Calculated properties

HSE06 hybrid DFT predicts that cubic Mg₂Si (space group Fm3̄m, no. 225) has a theoretical smallest valence-to-conduction band separation at the same k-point of 2.54 eV. Measurements on it find a smallest direct gap of 2.1 eV (fluorite, Γ15 to Γ1 transition, from optical spectra).
G0W0@r²SCAN gives rhombohedral CsNdTe₂ (space group R3̄m, no. 166) (remark: 4f levels left out) a theoretical G₀W₀ gap of 2.50 eV.